Computed values

| crystal | space group | theory | result |
|---|---|---|---|
| potassium nickel titanium selenide K2NiTiSe4 | C2/c | r2SCAN+rVV10 | energy above hull 38 meV/atom; cohesive energy 3.95 eV/atom; density 3.68 g/cm³ |
| AgMgMnCl6 | P-31c | r2SCAN+U | field gradient Vzz (Mn) 0.13 ×10²¹ V/m²; field gradient's asymmetry (Mn) 0.00; quadrupole coupling size (Mn) 1.00 MHz; highest NQR line (Mn) 0.301 MHz; field gradient Vzz (Cl) 11.8 ×10²¹ V/m²; field gradient's asymmetry (Cl) 0.97 |
| NdPS4 | I41/acd | DFT (r2SCAN) | hole mass (in the ab plane) 2.7 m_e; hole mass (along c) 1.5 m_e |
| YTbNBr3 | C2/m | r2SCAN+rVV10 | electron mass within layers 1.3 m_e; electron density of states mass 1.5 m_e; effective density of conduction states at 300 K 4.4e+19 per cm³; distance to the next conduction band 1.31 eV; hole mass 2.7 m_e; hole mass within layers 1.8 m_e |
| cesium neodymium mercury selenide CsNdHgSe3 | Cmcm | r2SCAN+rVV10 | field gradient Vzz (Cs) 3.97 ×10²¹ V/m²; field gradient's asymmetry (Cs) 0.01; quadrupole coupling size (Cs) 0.329 MHz; highest NQR line (Cs) 0.070 MHz |
| zinc iron selenide Zn4FeSe5 | Cm | hybrid DFT (HSE06) | calculated least direct gap 2.63 eV |
| Y2NiZn | P21/m | DFT (r2SCAN) | elastic constant (C46) 1.2 GPa |
| V4Rh3Pt2 | C2/m | DFT (r2SCAN) | states at the Fermi level per eV per atom of its element (V 3d) 1.07; states at the Fermi level per eV per atom of its element (Rh 4d) 0.45; states at the Fermi level per eV per atom of its element (Pt 5d) 0.28 |
| SrNiIO6 | C2 | DFT (r2SCAN) | formation energy -1.32 eV/atom |
| magnesium platinum tantalum oxide MgPtTaO6 | P42nm | DFT (r2SCAN) | resistivity times mean free path along worst axis 92.9 ×10⁻¹⁶ Ω m²; spin polarisation of current -97 % |
| intermetallic Sc2MnAl | P4/mmm | DFT (r2SCAN) | quadrupole coupling size (Mn) 11.7 MHz; highest NQR line (Mn) 3.52 MHz; field gradient Vzz (Al) -0.54 ×10²¹ V/m²; field gradient's asymmetry (Al) 0.00; quadrupole coupling size (Al) 1.91 MHz; highest NQR line (Al) 0.572 MHz |
| intermetallic YMg2Zn9 | R-3m | DFT (r2SCAN) | formation energy -0.24 eV/atom |
| sodium copper fluoride NaCu3F7 | C2/c | DFT (r2SCAN) | electron density of states mass 12 m_e; effective density of conduction states at 300 K 1e+21 per cm³; distance to the next conduction band of its spin 0.02 eV; hole mass 28 m_e; hole density of states mass 15 m_e; effective density of valence states at 300 K 1.5e+21 per cm³ |
| magnesium niobium nickel antimonide Mg2NbNi3Sb3 | Cc | DFT (r2SCAN) | electrons per atom (filled shells, Nb 4d) 4.4; band centre from the valence band top (filled shells, Nb 4d) -2.73 eV; electrons per atom (filled shells, Ni 3d) 9.0; band centre from the valence band top (filled shells, Ni 3d) -2.36 eV; electrons per atom (filled shells, Sb 5s) 1.6; band centre from the valence band top (filled shells, Sb 5s) -10.25 eV |
| CuPuGeTe3 | P21/m | r2SCAN+rVV10 | quadrupole coupling size (Ge) 21.5 MHz; highest NQR line (Ge) 3.50 MHz |
| barium cobalt fluoride BaCoF5 | P212121 | r2SCAN+U | bulk over shear modulus 1.81; longitudinal sound speed 3.90 km/s; transverse sound speed 2.20 km/s; mean sound speed 2.45 km/s; Debye temperature 302 K; minimum lattice thermal conductivity 0.79 W/(m K) |
| intermetallic Sr4Ag3Ga | Pmm2 | DFT (r2SCAN) | bulk modulus 30 GPa |
| LaScIn2 | P4/mmm | DFT (r2SCAN) | states at the Fermi level per eV per atom of its element (La 5d) 0.74; states at the Fermi level per eV per atom of its element (La 4f) 0.14; states at the Fermi level per eV per atom of its element (Sc 3d) 0.69; states at the Fermi level per eV per atom of its element (In 5s) 0.059; states at the Fermi level per eV per atom of its element (In 5p) 0.28 |
| iron niobium telluride FeNb3Te6 | P6322 | r2SCAN+rVV10 | formation energy -0.45 eV/atom |
| C10H8Br2N2Pd | C2/c | r2SCAN+rVV10 shifted to the HSE06 gap | refractive index at 589 nm (at 23° from c) 1.70; refractive index at 589 nm (along b) 2.25; refractive index at 589 nm (at 44° from a) 2.36 |
| silver bismuth indium selenide AgBiIn4Se8 | R3m | hybrid DFT (HSE06) | calculated least direct gap 0.65 eV; calculated band gap with spin-orbit coupling 0.14 eV; calculated least direct gap with spin-orbit coupling 0.57 eV |
| intermetallic SrCa3Zn | Cm | DFT (r2SCAN) | log moment slope with log volume -0.39; hydrostatic bulk modulus 19.2 GPa |
| lithium cadmium chromium fluoride LiCd2CrF8 | Cmmm | r2SCAN+U | magnetic moment 0.25 μB/atom |
| intermetallic NbCoRhGa | F-43m | DFT (r2SCAN) | states at the Fermi level 0.12 per eV per atom |
| CaAu2Al | Pnma | DFT (r2SCAN) | width of hyperbolic range 0.00 eV; mean interband ε2 from 800 to 2500 nm 41 |
| Cs2SeBr6 | Fm-3m | r2SCAN+rVV10 | distance to the next valence band 0.00 eV |
| Al2Ir2NiFeZr2 | P-4m2 | DFT (r2SCAN) | largest spin moment within a sphere 1.86 μB |
| I-WCu2Se4 | - | r2SCAN+rVV10 | electron density of states mass 2.3 m_e; effective density of conduction states at 300 K 8.7e+19 per cm³; distance to the next conduction band 0.00 eV; hole mass 1.0 m_e; hole density of states mass 2.1 m_e; effective density of valence states at 300 K 7.8e+19 per cm³ |
| C20H14CdN16S2 | P-1 | r2SCAN+rVV10 | elastic constant (C45) 1.2 GPa; elastic constant (C46) 0.8 GPa; elastic constant (C56) 2.9 GPa |
| cesium thallium vanadium fluoride Cs2TlV3F12 | P-1 | r2SCAN+U | magnetic moment 0.33 μB/atom |
| LaMn6GaGe5 | Amm2 | DFT (r2SCAN) | states at the Fermi level per eV per atom of its element (Ge 4p) 0.18 |
| hafnium zirconium phosphide Hf3Zr4P8 | C2/m | DFT (r2SCAN) | absorption of a small sphere in water (400 to 700 nm) 17 μm²/μm³; absorption of a small sphere in water (700 to 1350 nm) 9.8 μm²/μm³ |